Computed values

crystal  symmetry  theory  result
TiNbSe₄  Cmmm  DFT (PBE)  formation energy from the elements -0.82 eV atom⁻¹
A15 Ti₃Hg  Pm-3n  DFT (PBE)  near-Fermi-level density of states (DOS, window half-width ≈ 0.2 eV) 0.882 states/eV per atom